At the r²SCAN + Boltzmann transport with electron-phonon scattering level, Ni₃C (R-3c) (remark: this method missed its lab check) shows a phonon-limited resistivity at 295 K (along a) of 33.6 μΩ cm, a phonon-limited resistivity at 295 K (along c) of 21.7 μΩ cm, a phonon-limited resistivity at 295 K (from the conductivity's mean over directions) of 28.4 μΩ cm and an electron mean free path at 295 K, as ρλ over the phonon-limited resistivity of 3.70 nm.
According to r²SCAN + Boltzmann transport with electron-phonon scattering, B2 ScRu (remark: this method missed its lab check) has a phonon-limited resistivity at 295 K of 6.72 μΩ cm and an electron mean free path at 295 K, as ρλ over the phonon-limited resistivity of 9.69 nm.
At the r²SCAN + Boltzmann transport with electron-phonon scattering level, MgAg₂Zn (Fm-3m) (remark: this method missed its lab check) shows a phonon-limited resistivity at 295 K of 4.72 μΩ cm and an electron mean free path at 295 K, as ρλ over the phonon-limited resistivity of 18.7 nm.
According to PBEsol + Boltzmann transport with electron-phonon scattering, LiIrGa2 (Fm-3m) (remark: the same calculation in r2SCAN missed its lab check) has a phonon-limited resistivity at 295 K of 16.7 μΩ cm and an electron mean free path at 295 K, as ρλ over the phonon-limited resistivity of 4.84 nm.